Computed values

Task: estimate the HSE06 ΔSCF on HSE06+D3(BJ) geometries result for a W atom (bonded to 5 S at 2.37 to 2.40 Å; 2.3 Å from the defect's centre; 3.0 Å into the monolayer WS2 from the other interface) at an S vacancy (charge 0; 1.5 Å into the monolayer WS2 from the interface) in a stack of a-HfO$_2$/1L-WS$_2$ heterostructure (remark: atoms' shifts narrowly missed their lab check; one small model of the interface).
Answer: ΔBE (W 4f, same atom, with defect minus without) -0.06 eV

Q: What does PBEsol ΔSCF on r2SCAN geometries give for a W atom (bonded to 10 W at 2.57 to 3.20 Å and 2 Hf at 3.22 to 3.56 Å; 2.0 Å from the defect's centre; in the electrode's outer plane) at an O vacancy (1.9 Å into the monoclinic HfO2(010) from the electrode's outer plane) in a stack of monoclinic-phase HfO$_2$(010) capacitor with W(110) electrodes and 5.6 excess O atoms per nm² (remark: atoms' shifts narrowly missed their lab check; one small model of the interface)?
A: The ΔBE (W 4f, same atom, with defect minus without) is -0.41 eV, the initial-state W 4f binding energy shift relative to the same atom in the defect-free structure is -0.42 eV and the W 4f chemical shift due to final-state effects, relative to the same atom in the defect-free system is 0.01 eV.

Q: What does PBEsol ΔSCF on r2SCAN geometries give for the Mo$_{W}$–C$_{S}$ pair in 2H-WS$_2$ in P6$_3$/mmc, No. 194 (2H polytype, at the measured lattice, charge 0, atom: W with 1 C at 2.02 Å and 5 S at 2.41 to 2.43 Å, 2.0 Å from the defect) (remark: such values missed their lab check, which had only other elements)?
A: The W 4f XPS chemical shift relative to the defect-free host is -0.19 eV.

Task: estimate the PBEsol ΔSCF on HSE06+D3(BJ) geometries result for a W atom (bonded to 1 H at 1.88 Å and 5 Se at 2.49 to 2.53 Å; bonded to the added H; 3.1 Å into the monolayer WSe2 from the other interface) at a Se vacancy with added 2 H (charge -1; spin moment 1 μB; 2.0 Å into the monolayer WSe2 from the interface) in a stack of amorphous HfO2 on monolayer WSe2 (remark: atoms' shifts narrowly missed their lab check; one small model of the interface; the mean of any spin-split line).
Answer: ΔBE (W 4f, same atom, with defect minus without) -0.56 eV